Computed values

* A-site-ordered perovskite Al<sub>4</sub>Mn<sub>3</sub>YO<sub>12</sub>: the RPA on the spins' coupling (on r²SCAN+U's orbitals) lead of parallel spins by the RPA -12 meV per magnetic atom
* Ga<sub>2</sub>MnF<sub>6</sub> (C2/c): the RPA on the spins' coupling (on r²SCAN+U's orbitals) (remark: too small to rank the orders) lead of parallel spins by the RPA 0.0 meV per magnetic atom
* V<sub>4</sub>Ti<sub>2</sub>O<sub>9</sub> (P-3c1): the RPA on the spins' coupling (on r²SCAN+U's orbitals) lead of parallel spins by the RPA -92 meV per magnetic atom
* NiCaSi<sub>2</sub>O<sub>6</sub> (C2/c): the RPA on the spins' coupling (on r²SCAN+U's orbitals) (remark: too small to rank the orders) lead of parallel spins by the RPA -1 meV per magnetic atom
* cupric chromite (CuCr<sub>2</sub>O<sub>4</sub>) (I4<sub>1</sub>/amd): the RPA on the spins' coupling (on r²SCAN+U's orbitals) lead of parallel spins by the RPA -69 meV per magnetic atom
* alpha-MnB<sub>2</sub>O<sub>4</sub>: the RPA on the spins' coupling (on r²SCAN+U's orbitals) lead of parallel spins by the RPA -6 meV per magnetic atom
* VRb<sub>2</sub>O<sub>3</sub> (Cmce): the RPA on the spins' coupling (on r²SCAN+U's orbitals) lead of parallel spins by the RPA -65 meV per magnetic atom, coupling across one anion by the RPA -32.7 meV
* V<sub>4</sub>Ni<sub>2</sub>O<sub>9</sub> (Cc): the RPA on the spins' coupling (on r²SCAN+U's orbitals) lead of parallel spins by the RPA -25 meV per magnetic atom
* MnAs<sub>2</sub>O<sub>4</sub> (P4<sub>2</sub>/mbc): the RPA on the spins' coupling (on r²SCAN+U's orbitals) lead of parallel spins by the RPA -50 meV per magnetic atom
* ZnNi3B4O10 (P1): the RPA on the spins' coupling (on r²SCAN+U's orbitals) lead of parallel spins by the RPA -2 meV per magnetic atom
* wolframite-type nickel(II) molybdate: the RPA on the spins' coupling (on r²SCAN+U's orbitals) lead of parallel spins by the RPA -10 meV per magnetic atom
* double perovskite MnNiDy<sub>2</sub>O<sub>6</sub>: the RPA on the spins' coupling (on r²SCAN+U's orbitals) lead of parallel spins by the RPA 6 meV per magnetic atom, coupling across one anion by the RPA 3.0 meV
* clinopyroxene MnCaGe<sub>2</sub>O<sub>6</sub>: the RPA on the spins' coupling (on r²SCAN+U's orbitals) lead of parallel spins by the RPA -8 meV per magnetic atom
* knebelite (FeMnSiO<sub>4</sub>): the RPA on the spins' coupling (on r²SCAN+U's orbitals) lead of parallel spins by the RPA -21 meV per magnetic atom
* V<sub>5</sub>Cs<sub>2</sub>O<sub>13</sub> (I4mm): the RPA on the spins' coupling (on r²SCAN+U's orbitals) (remark: too small to rank the orders) lead of parallel spins by the RPA -4 meV per magnetic atom
* Li2Fe2Si3O10 (P1): the RPA on the spins' coupling (on r²SCAN+U's orbitals) lead of parallel spins by the RPA -13 meV per magnetic atom